{"compound": "clean (110) surface of molybdenum", "system": "surface Mo atom (bonded to 10 Mo, and to Cl of the adsorbate; 0.1 Å above the adsorbate-free surface's top heavy atom; one of 3 alike) beside intact adsorbed SiCl4, 0.89 nm⁻² coverage", "method": "r2SCAN+rVV10", "remark": "at best metastable, as a reacted form is lower", "shortest Mo–Mo bond length [Å]": 2.68, "longest Mo-Mo bond distance [Å]": 3.18, "length of the Mo-Cl bond to the adsorbed species [Å]": 2.75}
{"compound": "Si2N2O", "space_group": "Cmc2_1", "system": "oxygen divacancy (V_O–V_O), charge -1, spin 1/2, about Cs symmetry, nucleus: Si with 1 O at 1.64 Å and 3 N at 1.72 to 1.73 Å, 3.07 Å from the atom with the most spin, mean of 2 alike", "method": "r2SCAN on HSE06 geometries", "spin density integrated over the atom's Voronoi cell [electrons]": 0.013}
{"compound": "rutile-type TiO2 with 1 Zr substituted for Ti per 8 formula units", "system": "C2/m film in (110) orientation, epitaxial strain η = 0%, ideal rutile axes labeled so that a ≤ b", "method": "PBEsol on r2SCAN+rVV10 geometries", "remark": "not checked against measurements; for one orientation of the dopants", "mean O Born charge Z* parallel to a [e]": -3.00, "mean Born charge of oxygen in the b direction [e]": -3.00, "mean Z*_cc(O) [e]": -3.67}
{"compound": "baddeleyite (ZrO2)", "system": "substitutional C impurity at the Zr site (C_Zr)", "method": "DD-RSH-CAM", "remark": "this charge state isn't settled", "d_NN(C–O) at q = -2 [Å]": 1.31, "off-center displacement of C (charge state -2) [Å]": 0.95}
{"compound": "amorphous SiO2 with 4.1×10¹⁴ OH/cm²", "system": "tricarbonyl(cycloheptatriene)molybdenum adsorbed on a full inhibitor layer of bis(dimethylamino)dimethylsilane (bound by SiMe2(NMe2)2 + H* → SiC4H12N* + C2H7N; 2.1 per nm²), 1.45 nm² surface unit cell", "method": "transition-state theory on rev-vdW-DF2//r2SCAN+rVV10", "remark": "not checked against measurements; one patch of a glass that a learned potential made; the slab has a lower form; with estimated vibrations", "molecular desorption activation energy from the local Arrhenius slope at 250 °C [eV]": 0.66, "log10 of the rate constant for non-dissociative desorption in s⁻¹ at 150 °C": 10.0, "log10 of the rate constant for non-dissociative desorption in s⁻¹ at 250 °C": 11.6, "log10 of the rate constant for non-dissociative desorption in s⁻¹ at 350 °C": 12.6}
{"compound": "HfZrO4", "space_group": "Pc", "system": "Al on Hf's site next to a vacancy of O, an ordered alloy, in its lowest form at each charge", "method": "DD-r2SCAN", "remark": "not checked against measurements", "Ω_rel for q = -1 with E_F at the valence-band maximum [Å3]": -6.0, "V_rel (q = -1, E_F = CBM) [Å3]": -8.2, "strain derivative of the defect formation energy, dE_f/dε, for biaxial tension in the (001) plane, q = -1, E_F at the VBM [meV/%]": 81, "slope of defect formation energy vs. tensile strain, uniaxial stress along [100], charge -1, Fermi level at the valence band edge [meV/%]": 26}
{"compound": "amorphous Al2O3 with 7.2 OH per nm²", "system": "MoO2Cl2 adsorbed on a full inhibitor layer of pyridine (bound by pyridine → pyridine*; 0.9 per nm²), 1.11 nm² cell", "method": "transition-state theory on optB88-vdW//r2SCAN+rVV10", "remark": "not checked against measurements; one patch of a glass that a learned potential made; the slab has a lower form; with estimated vibrations", "molecular desorption activation energy from the local Arrhenius slope at 400 °C [eV]": 1.59, "log10 of the rate constant for non-dissociative desorption in s⁻¹ at 250 °C": 1.9, "log10 of the rate constant for non-dissociative desorption in s⁻¹ at 400 °C": 5.4, "log10 of the rate constant for non-dissociative desorption in s⁻¹ at 550 °C": 7.5}
{"compound": "the reaction Ni(CO)3* → Ni(CO)2* + CO* on Al/Ni-terminated NiAl(110)", "method": "rev-vdW-DF2", "remark": "this method puts whole depositions too far uphill", "reaction energy for separately adsorbed reactants and products [eV]": -0.02}
{"compound": "gaseous SiH3I", "system": "name: iodosilane", "method": "ωB97M-V//ωB97X-D3(BJ)", "VIE [eV]": 9.71, "IE_ad [eV]": 9.43}
{"compound": "bare tungsten(110)", "system": "(cyclopentadienyl)tris(dimethylamido)hafnium adsorbed on a full inhibitor layer of trichloro(propyl)silane (bound by Si(nPr)Cl3 → SiC3H7* + 3 Cl*; 1.3 per nm²), less one molecule per cell,, 1.48 nm² surface unit cell", "method": "transition-state theory on r2SCAN+rVV10", "remark": "not checked against measurements; the inhibitors move aside, over an unknown barrier; with estimated vibrations", "molecular desorption activation energy from the local Arrhenius slope at 250 °C [eV]": 3.33, "log10 of the pre-exponential for desorption of the adsorbed molecule without reaction, in s⁻¹, at 250 °C": 24.0, "log10 of the rate constant for non-dissociative desorption in s⁻¹ at 150 °C": -15.7, "log10 of the rate constant for non-dissociative desorption in s⁻¹ at 250 °C": -8.1, "log10 of the rate constant for non-dissociative desorption in s⁻¹ at 350 °C": -3.0}
{"compound": "polar orthorhombic (Pca21) Hf0.5Zr0.5O2 with Al on 6.25% of the cation sites and compensating vacancies on 1.56% of the O sites", "system": "clamped to the polar phase's (001) plane at +3% biaxial strain, in its own lowest orientation, one quasi-random Hf15Zr15Al2O63 cell", "method": "r2SCAN", "remark": "not checked against measurements", "E_rel (reference: monoclinic film) [meV per formula unit]": 77.8}
{"compound": "8-formula-unit SrZrO3 perovskite supercell with 4 Ba substituted for Sr", "system": "single quasirandom supercell optimized at zero stress, Pmm2, pseudocubic axes ordered a ≤ b ≤ c", "method": "r2SCAN+rVV10", "remark": "not checked against measurements; includes local shifts around the defects", "mean polar displacement Δ_Zr along a [Å]": 0.000, "average b-axis polar displacement of zirconium atoms [Å]": 0.000, "mean polar displacement Δ_Zr along c [Å]": 0.002, "polarization estimated from nominal ionic charges [μC/cm²]": 0.4}
{"compound": "reaction Al(C2H5)(EtCp)* → Al(EtCp)* + C2H5* on Al/Ir-terminated IrAl(110)", "method": "rev-vdW-DF2", "remark": "this method missed its lab check; a much lower path may exist; no saddle was found on the path", "proposed-path barrier height above the adsorbed initial state [eV]": 1.10}
{"compound": "O-deficient orthorhombic Pca2_1 HfO2 with uncompensated vacancies on 3.12% of the O sites", "system": "(001) epilayer, biaxial strain ε_∥ = -2%, cell contents Hf32O62", "method": "LDA", "remark": "not checked against measurements", "calculated electronic band gap (counting any defect levels) [eV]": 1.3}
{"compound": "gas-phase reaction PEt3 + HF → PEt2F + C2H6", "method": "r2SCAN-D4//PBE0-D3(BJ)", "ΔH_rxn at 298 K [kJ mol⁻¹]": -66.7}
{"compound": "reaction Ti(C6H6)* → Ti* + C6H6* on Si-terminated TiSi(210) (axes b < c < a)", "method": "rev-vdW-DF2", "remark": "this method missed its lab check; no saddle was found on the path", "proposed-path barrier height above the adsorbed initial state [eV]": 1.77}
{"compound": "RuSi", "space_group": "Pm-3m", "system": "randomly distributed substitutional Si on Ru sites, c = 2.8/100 per lattice site, or 6% relative to Ru sites only", "method": "r2SCAN on PBEsol geometries", "electronic density of states at the Fermi energy, N(E_F) [states/(eV atom)]": 0.21}
{"compound": "MoOBr on Si-terminated Mo3Si(110)", "method": "detailed balance with unit sticking on rev-vdW-DF2", "remark": "this method missed its lab check on binding energies", "log10(k_d/s⁻¹) for desorption at 200 °C": -36.7, "log10(k_d/s⁻¹) for desorption at 300 °C": -27.1, "log10(k_d/s⁻¹) for desorption at 400 °C": -20.3}
{"compound": "rock-salt TiN", "space_group": "Fm-3m", "system": "Zn on Ti's site", "method": "PBEsol", "remark": "not checked against measurements", "formation energy change ΔE_form for a -1.5% hydrostatic change in cell volume [meV]": 26, "formation energy change ΔE_form for a +1.5% hydrostatic change in cell volume [meV]": -28, "change in defect formation energy at -2% biaxial strain in the (001) plane [meV]": 34, "change in defect formation energy at +2% biaxial strain in the (001) plane [meV]": -79, "ΔE_f at -1% strain under uniaxial stress along [100] [meV]": 9, "ΔE_f at +1% strain under uniaxial stress along [100] [meV]": -15}
{"compound": "clean AlAs(001) with the β2(2×4) reconstruction", "system": "reaction 2 As (top layer) → As2(g) + a dimer vacancy (desorption of a group V dimer) at the two atoms of one dimer (bare As and bare As), top dimer, 2.57 nm² surface cell", "method": "rev-vdW-DF2//r2SCAN+rVV10", "remark": "not checked against measurements; for the first to leave a perfect terrace", "E_rxn to fully separated products [eV]": 3.74}
{"compound": "interstitial H in amorphous In-Ga-Zn oxide (In:Ga:Zn = 1:3:2)", "system": "168-atom sample no. 1", "method": "HISS", "remark": "a learned potential made the glass; not checked against measurements", "depth of the (+1/-1) level below the conduction band edge with each charge state at its most stable site and only the hydride counted at -1 [eV]": -0.17, "depth of the thermodynamic transition level ε(+1/-1) below the CBM, using the most stable site for each charge [eV]": -0.04}
{"compound": "Sc–O bond cleavage in ScF2(H2O)-OSc(OH)2(H2O) (a cluster model of Sc2O3) by HF in aqueous solution", "system": "with 3 extra explicit water molecules and 1 M etchant, route where the new group first attaches to the metal", "method": "PBE0-D3(BJ)/SMD//B3LYP-D4", "remark": "this method missed its lab check; includes the metal's uptake of water; the metal may hold too few waters; forms with a further bridge, which can be much lower, were left out", "Gibbs energy change ΔG for forming the prereaction complex from the separated reactants at 25 °C [kJ mol⁻¹]": -66.1, "first transition-state free energy referenced to the reactants at infinite separation (scandium–fluorine bond formation, 25 °C) [kJ mol⁻¹]": -45.5, "G_rel of the intermediate after coordination of a new non-water ligand to the metal and before bond cleavage (25 °C, reference: separated reactants) [kJ mol⁻¹]": -102.5, "G_rel of the product complex (25 °C, reference: infinitely separated reactants) [kJ mol⁻¹]": -65.3}
{"compound": "polar orthorhombic (Pca21) Hf0.5Zr0.5O2", "system": "(111) film at -2% biaxial strain, one quasi-random Hf16Zr16O64 cell, single domain, axis 1 the long one and 3 along the polarization as counted from fluorite", "method": "LDA", "remark": "not checked against measurements", "d33,f along the film normal [pm/V]": -2.74}
{"compound": "Ru", "space_group": "Fm-3m", "system": "intrinsic stacking fault on (111), under 2% compressive biaxial strain in the plane", "method": "RPBE on r2SCAN geometries", "remark": "not checked against measurements", "fault energy per unit area [mJ/m²]": -402}